Calculated properties

reaction Al(C2H5)2(acac)* → Al(C2H5)2* + acac* on Al/Cu-terminated θ-CuAl2(101), acac: acetylacetonate | harmonic transition-state theory on rev-vdW-DF2 (remark: this method missed its lab check on barriers; the barrier may be far too high, as the path may not begin at the reactant's lowest pose; DFT didn't follow the whole path) | 200 °C forward rate constant, log10(k/s⁻¹): 5.9 | 300 °C forward rate constant, log10(k/s⁻¹): 7.3 | 400 °C forward rate constant, log10(k/s⁻¹): 8.3 | common logarithm of the rate constant of the back reaction in s⁻¹ per site, at 300 °C and unit coverages: 7.3 | reactive sticking coefficient at 300 °C (log10): -2.4